Simulation summary

HSE06 predicts that interstitial Ru (Ru(i)) in ordered Sc0.125Al0.875N [Cm, no. 8] (chemically ordered alloy) (remark: a lower state may be missing; not converged with the cell's size; less sure for a partly filled d or f shell; a charge may not be stable; the host's gap may be too narrow; this method missed its lab check) has a (-/0) defect level above the top of the valence band of 3.61 eV and a (-/0) defect level below the bottom of the conduction band of 1.77 eV. r2SCAN predicts that an H atom (neighbours Ga at 1.71 Å (which has 3 O), Zn at 1.74 Å (3 O); nearest O at 2.79 and 2.91 Å) at an O vacancy holding one H (charge +1; as H on metal; the missing O was bonded to 1 Ga and 2 Zn; nearest metals Zn at 1.9 Å, Ga at 1.9 Å, Zn at 2.3 Å, Zn at 3.5 Å and In at 3.6 Å) in amorphous In-Ga-Zn oxide (In:Ga:Zn = 1:1:4) (remark: such values missed their lab check, which had only other elements; a learned potential made the glass) has a ²H quadrupolar coupling constant (C_Q) of 0.049 MHz and a ηQ of 0.72. r2SCAN+rVV10 predicts that the etch step *OH + *OH → *O + H2O(g) (H2O forming from OH and a neighbouring OH; once the site has reacted with 2 HBr) on clean rutile TiO2(110) surface (1.15 nm² supercell) (remark: not checked against measurements; a better way to the gas may need less; sensitive to the slab's thickness) has an energy change on desorption of the gaseous product of 1.77 eV. RPBE on rescaled r2SCAN geometries predicts that the Al-Si complex formed by replacing two Cu atoms with one Al and one Si in Cu [Fm-3m, no. 225] (108-site supercell, pair separation 4.40 Å, lattice-site separation 4.37 Å, 2 common host neighbors) (remark: the same calculation in r2SCAN missed its lab check on indium's pairs in Cu and Ag; may not be converged with the k-mesh) has a binding energy (positive for attraction) of 0.006 eV. harmonic transition-state theory on RPBE//rev-vdW-DF2 gives the reaction AlI3* + CoCl2* → AlClI3* + CoCl* on the Al/Co-terminated CoAl(110) surface (remark: an adsorbate has partly split; close to its periodic image, so may depend on the cell's size; only an estimate, as no saddle converged) a log10 k_fwd (s⁻¹ per site, unit coverages) at 200 °C of 6.3, a log10 k_fwd (s⁻¹ per site, unit coverages) at 300 °C of 7.6 and a log10 k_fwd (s⁻¹ per site, unit coverages) at 400 °C of 8.5. PBEsol ΔSCF on HSE06 geometries predicts that an N atom (bonded to 3 Si at 1.67 to 1.80 Å; 4.6 Å into the amorphous Si2N2O from the interface) in a stack of Si2N2O on (001) silicon (remark: atoms' shifts narrowly missed their lab check; one small model of the interface) has a ΔEB(N 1s) referenced to the average line position inside the a-Si2N2O layer of 0.37 eV, an initial-state ΔBE(N 1s) vs. mean line in the a-Si2N2O interior of 0.28 eV and a final-state contribution to the N 1s core-level shift relative to the mean line inside the amorphous Si2N2O of 0.09 eV. HSE06 predicts that Sb-substituted polar orthorhombic Hf0.5Zr0.5O2 with Sb on 6.25% of cation sites and 1.56% of the O sites vacant to compensate it (unstressed, one Hf15Zr15Sb2O63 special quasi-random structure, single-domain, long axis labelled 1, positive 3 along the polarization relative to the fluorite parent phase) (remark: not checked against measurements) has a piezoelectric coefficient d33 of -1.3 pm/V, a piezoelectric coefficient d31 of -4.3 pm/V, a piezoelectric coefficient d32 of -1.8 pm/V, a piezoelectric coefficient d15 of -4.6 pm/V, a piezoelectric coefficient d24 of 6.4 pm/V and an effective thin-film piezoelectric constant d33,f, clamped in plane, along c of -3.02 pm/V. ωB97X-D3(BJ) predicts that gaseous SO2F2 (name: sulfuryl fluoride) has a distance from central S to ligand O of 1.406 Å, a distance from central S to ligand F of 1.543 Å, an angle subtended at S by two F atoms of 96 °, a bond angle ∠(F–S–O) of 108 ° and an angle subtended at S by two O atoms of 125 °. ωB97M-V//ωB97X-D3(BJ) gives gas-phase CHCl2I fragmenting into CHCl2 and atomic iodine (remark: not checked against measurements) a BDE at 0 K of 1.79 eV. HSE06 on r2SCAN+rVV10 geometries gives (Ga, Ta)-codoped t-HfO2 (P42/nmc) with dopants on 12.5% and 12.5% of cation sites, respectively (zero pressure, one Hf24Ga4Ta4O64 SQS) (remark: not checked against measurements; the tetragonal cell is distorted, and is tetragonal only on average) a highest occupied level relative to that of the polar Pca2_1 phase, aligned at the anions of -0.20 eV and a conduction-band-minimum shift from the polar Pca21 phase's value, anion-aligned of 0.01 eV. HSE06 on r2SCAN+rVV10 geometries gives N in place of O at the 180° domain wall on (110) in polar orthorhombic (Pca21) Hf0.5Zr0.5O2 (with the tetragonal pattern reversed and the polar layers in register, cations ordered in planes that alternate along c, charge -1, defect at (0.25, 0.75, 0.25) of the non-polar parent's cell, 3-fold O site, one defect per 74 Å² of wall, wall moving with oxygen crossing the cation plane) (remark: not checked against measurements; depends on the cell's width) a domain-wall motion barrier without the defect, for the same wall area of 0.283 eV. r2SCAN predicts that interstitial Ru in alpha-Al2O3 [R-3c] (net spin 2 μB at charge 0 and 1 μB at charge -1) (remark: the spin is unsure; a lower electronic state was found; one charge is never the lowest (negative U); from an extrapolated curve; such values missed their lab check) has a structural relaxation energy of the q = -1 state from the atomic positions of the q = 0 state of 3.27 eV.